DFT results

With GGA-PBEsol, we obtain for the band of the Si-O stretch of OH bonded to Si (mixed with the bend of OH bonded to Si; motion of the slab's own bonds; 5 modes per cell) at the reacting site before the step O-H* + SiH3(NiPr2) → O-SiH3* + HNiPr2 on SiO2(101) (α-cristobalite, 4.9 single silanols/nm²) (1.6 nm² surface cell) (remark: not checked against measurements; rough, from few k-points) a total in-plane IR intensity per cell (both components added) of 610 km/mol.
With r2SCAN+rVV10, we obtain for the band of the scissor of NH2 bonded to Si (3 modes per cell) at the reacting site before the step N-H* + Si(nPr)(OMe)3 → N-Si(nPr)(OMe)2* + MeOH on β-Si3N4(0001) with 6.0 NH2/nm² and 6.0 NH/nm² (1.5 nm² surface cell) (remark: not checked against measurements) an out-of-plane IR intensity per cell of 94 km/mol.
Calculations on the band of the antisymmetric deformation of CH3 bonded to Al (2 modes per cell) at the reacting site before the step O-AlMe(OiPr)* + H2O → O-Al(OH)(OiPr)* + CH4 (earlier: AlMe2(OiPr) monomer binds at O-H and loses Me as CH4) on a-InGaZnO4 (6.9 OH/nm²) (1.2 nm² surface cell) with GGA-PBEsol (remark: not checked against measurements; one small patch, and a learned potential made the glass) yield an out-of-plane IR intensity per cell of 0.0 km/mol.
With r2SCAN+rVV10, we obtain for the band of the Mo-O stretch of O bonded to Mo and Si (mixed with the Si-O stretch of O bonded to Mo and Si; bend of OH bonded to Si; one mode per cell) at the reacting site after the step O-H* + MoO2Cl2 → O-MoO2Cl* + HCl on Si(111), with one OH on each top Si atom (1.2 nm² cell) (remark: not checked against measurements; an idealized termination; the product may have lower forms) an out-of-plane IR intensity per cell of 140 km/mol.
Calculations on the band of the rock of CH3 bonded to C (mixed with the bend of CH bonded to two C and Ir; 3 modes per cell) at the reacting site after the step Pt(MeCp)Me3 → Pt(MeCp)Me2* + Me* on bare Ir(111) (1.0 nm² cell) with GGA-PBEsol (remark: not checked against measurements; other bonds also changed, which the equation doesn't show; the product may have lower forms) yield an out-of-plane IR intensity per cell of 0.6 km/mol.
With rev-vdW-DF2, we obtain for the band of the bend of OH bonded to two Hf (the 3rd highest in wavenumber of 6 such; 3 modes per cell) on a-HfO2 (6.7 OH/nm²) (1.2 nm² surface cell) (remark: not checked against measurements; one small patch, and a learned potential made the glass) an out-of-plane IR intensity per cell of 48 km/mol.